{"compound": "CaBeSbH", "space_group": "No. 156", "method": "AM05", "ε(0)": 16}
{"compound": "BaCaGeS4", "space_group": "No. 11", "method": "r2SCAN", "harmonic average of the effective mass of holes over crystal directions [m0]": 0.798}
{"compound": "Nb3AlC", "space_group": "No. 221", "method": "PBEsol", "formation enthalpy [eV per atom]": -0.2}
{"compound": "Mg3SnSe4", "space_group": "No. 123", "method": "r2SCAN", "volume per atom [Å3/atom]": 23}
{"compound": "Sc2S", "space_group": "P-3m1", "method": "LDA", "remark": "doubtful: it includes the strain energy of another functional's geometry", "formation enthalpy [eV per atom]": -1.4}
{"compound": "Co2MnFe", "space_group": "No. 123", "method": "vdW-DF2", "calculated bandgap energy [eV]": 0.0}
{"compound": "TiIrCu", "space_group": "Cmcm", "system": "at 7.5 GPa", "method": "PBEsol", "a [angstrom]": 3.019, "length of lattice vector b [angstrom]": 12.74, "cell length c [angstrom]": 4.135, "mass per unit volume [g/cm^3]": 12.68, "⟨d_NN⟩ [angstrom]": 2.554, "shortest bond length from Cu to its first coordination sphere [angstrom]": 2.546}
{"compound": "Pd6Au2Mg3Cd", "space_group": "No. 107", "method": "rev-vdW-DF2", "calculated bandgap energy [eV]": 0.0}
{"compound": "ordered Ge0.375Si0.625C", "space_group": "No. 156", "method": "PET-MAD-S 1.6 (machine-learned potential)", "remark": "without LO-TO splitting", "ω_max(Γ) [cm^-1]": 888}
{"compound": "Ga3Al2P2Bi3", "space_group": "No. 160", "method": "PBEsol", "volume per atom [Å3/atom]": 27}
{"compound": "Ba2LaAgF8", "space_group": "No. 139", "method": "TASK", "effective mass of electrons [m0]": 0.95}
{"compound": "KMg4P3", "space_group": "No. 123", "method": "PET-MAD-S 1.6+D3(BJ) (machine-learned potential)", "B_0 [GPa]": 33}
{"compound": "LaAgOSe", "space_group": "No. 129", "system": "uniaxial strain ε = +2% along [001]", "method": "r2SCAN+D3(BJ)-ATM", "strain energy per atom [meV per atom]": 1.544, "uniaxial normal stress (compression negative) [GPa]": 1.264}
{"compound": "Cu4SiP", "space_group": "No. 166", "method": "TM", "remark": "doubtful: the cell isn't fully relaxed", "formation enthalpy [eV per atom]": 0.0}
{"compound": "Na2NiZnO4", "space_group": "P2/m", "method": "HISS", "remark": "without LO-TO splitting", "ω_max(Γ) [cm^-1]": 628}
{"compound": "Mg2ZnO3", "space_group": "I4/mmm", "system": "at 8 GPa", "method": "PET-MAD-S 1.6 (machine-learned potential)", "isotropic average of the lattice thermal conductivity tensor at 300 K [W/(m K)]": 27.50, "κ_L (⊥ c, 300 K) [W/(m K)]": 30.28, "isotropic average of the lattice thermal conductivity tensor at 300 K in the absence of isotopic disorder [W/(m K)]": 29.00}